Calculated properties

[r2SCAN+rVV10] CoLuC (space group P42/mmc): theoretical density = 9.65 g/cm³, total DOS at the Fermi energy = 0.36 per eV per atom
[DFT (r2SCAN)] NaBiF4 (sodium bismuth fluoride) (space group R-3m): atomic volume = 15 Å³ per atom
[DFT (r2SCAN)] NaNbSi2O7·3H2O (space group Cc): atomic volume = 10 Å³ per atom
[Boltzmann equation in PET-MAD (on a structure that the potential relaxed and DFT didn't)] PtMgB2O6 (space group R-3), temperature: 300, grain: 20: Tr(κL)/3 at room temperature (BTE, ML interatomic potential) = 23.20 W/m-K, lattice thermal conductivity along the most conductive direction at room temperature from the Boltzmann transport equation with a machine-learned potential = 28.20 W/m-K, smallest principal value of the MLIP-based BTE lattice thermal conductivity tensor at room temperature = 13 W/m-K, anisotropy factor κ_lat(max)/κ_lat(min) at room temperature from the BTE with MLIP force constants = 2.17, directionally averaged lattice thermal conductivity κL of the isotopically pure crystal at room temperature from the phonon BTE with an ML potential = 23.70 W/m-K, average phonon linewidth-to-frequency ratio at room temperature from the Boltzmann transport equation with a machine-learned interatomic potential = 0.7 %
[DFT (r2SCAN)] RbRhH3 (space group Pm-3m): theoretical density = 5.68 g/cm³, decomposition energy (negative if stable) = 261 meV per atom, cohesive energy per atom = 2.70 eV per atom, total DOS at the Fermi energy = 0.18 per eV per atom
[DFT-PBE] Bi2Au2Ba (space group P21/m): smallest unscreened plasma frequency for any polarisation direction = 1.64 eV, maximum directional plasma frequency ωp,max = 4.13 eV, rms group velocity of electrons at the Fermi energy = 6.08 10⁵ m/s, ρλ product = 27.3 10⁻¹⁶ Ω m², ρλ figure of merit along the optimum axis = 19.7 10⁻¹⁶ Ω m², (ρλ)_max (worst axis) = 82.5 10⁻¹⁶ Ω m²
[a fit to the RPA's screening (on r2SCAN's bands)] SnKAs (space group P63mc): inverse screening radius = 1.11 Å⁻¹
[r2SCAN+D4] TaCO4 (space group Cmmm): static dielectric constant κ = 19
[DFT (r2SCAN)] TaNaB4 (space group P6/mmm): theoretical density = 6.68 g/cm³, decomposition energy (negative if stable) = 2 meV per atom, cohesive energy per atom = 6.07 eV per atom, total DOS at the Fermi energy = 0.08 per eV per atom
[DFT (r2SCAN)] CuK2P (space group Cmcm): net spin moment = 0.0 μ_B/atom
[isotropic Eliashberg theory in r2SCAN] SnTh2Po (space group R-3m): Tc obtained from the isotropic Eliashberg equations with the r²SCAN functional = 0.0 K
[hybrid DFT (HSE06)] Pb2OF2 (space group P-4m2): computed band gap Eg = 1.1 eV
[DFT (r2SCAN)] InCuBa2H4 (space group Amm2): computed band gap Eg = 0.0 eV
[rev-vdW-DF2] umangite (Cu3Se2): theoretical density = 6.60 g/cm³, decomposition energy (negative if stable) = -27 meV per atom, total DOS at the Fermi energy = 1.12 per eV per atom [experiment: density 6.604 g/cm³ (umangite, X-ray density)]
[the Bethe-Salpeter equation (on r2SCAN's bands)] InAgRb2F6 (space group Fm-3m): BSE binding energy of the lowest singlet exciton = 1.688 eV, E(first bright exciton) − E(S1) = 1497 meV, energy of the lowest singlet exciton relative to the lowest triplet = 394.8 meV
[r2SCAN, of the electrons alone, at long wavelengths] Nb2BiSmO8 (space group C2): refractive index (RI) = 2.293, linear birefringence = 0.162
[DFT (r2SCAN)] Ga3MoGe (space group R-3m): atomic volume = 20 Å³ per atom
[DFT (r2SCAN)] NbSm3O7 (space group Amm2) (remark: 4f levels left out): computed band gap Eg = 3.4 eV
[DFT (r2SCAN)] IrV3B4 (space group I-4m2): E_form = -0.8 eV per atom
[self-consistent phonons (a learned potential corrected by r2SCAN+rVV10, on DFT's structure as the potential relaxed it when warm)] BiPb3AgTe5 (space group R3m), temperature: 600: minimum static SCPH frequency in the supercell at 600 K with a machine-learned potential corrected to r2SCAN = 6 1/cm, static-limit frequency of the lowest-lying mode that doubles the unit cell, from SCPH at 600 K with a machine-learned potential corrected to the r2SCAN level = 6 1/cm, static frequency of the lowest Γ-point optical phonon at 600 K from SCPH with an r2SCAN-corrected potential = 23 1/cm, static frequency of the softest zone-centre optic mode, when that mode is polar, from SCPH at 600 K using an r²SCAN-corrected interatomic potential = 23 1/cm, anharmonicity measure σ at 600 K from SCPH with an r2SCAN+rVV10-corrected potential = 0.51, F_vib(600 K, SCPH, r2SCAN-corrected MLIP) = -284.7 meV per atom
[DFT (r2SCAN)] CaTiO3 (space group R3c): theoretical density = 3.98 g/cm³, cohesive energy per atom = 6.50 eV per atom [experiment: CaTiO3 (orthorhombic phase II, Pnma): density 4.1 g/cm³ (298 K)]
[DFT (r2SCAN)] RbTlC4O4 (space group C2/m): theoretical density = 3.79 g/cm³, cohesive energy per atom = 5.30 eV per atom
[DFT (r2SCAN)] ordered Hg0.5Zn0.5I2 (space group I-4): electron effective mass for density of states calculations = 0.43 m_e, minimum directional electron effective mass = 0.34 m_e, maximum directional electron effective mass = 0.86 m_e, energy of the next band above the CBM at the same k-point, relative to the CBM = 1.62 eV, valence-band DOS effective mass = 1.65 m_e, minimum eigenvalue of the hole effective-mass tensor = 1.10 m_e
[DFT (r2SCAN)] LiLuF4 (LuLF) (space group I4/mcm): theoretical density = 6.24 g/cm³, decomposition energy (negative if stable) = 34 meV per atom, cohesive energy per atom = 5.54 eV per atom [experiment: LiLuF4 (scheelite, I41/a): density 6.19 g/cm³ (single crystal)]